Calculated properties

r²SCAN run on tetragonal Pt₃Al (space group P4/mbm, No. 127), aluminum-site silver, 1-in-8 replacement finished: cell length a = 5.481 angstrom, c-axis length = 7.926 angstrom, average of the 10 shortest interatomic distances from the doping site = 2.764 angstrom, ΔV_atom/V_atom = 0.918 %
HSE06 run on Cs₃KAu₂P₂ (space group Pm, No. 6) finished: cell length a = 6.485 angstrom, unit-cell edge length b = 6.664 angstrom, c-axis length = 6.712 angstrom, volumetric mass density = 5.420 g/cm^3, avg. NN distance r_NN = 2.989 angstrom, average distance between K and its 15 nearest neighbours = 3.928 angstrom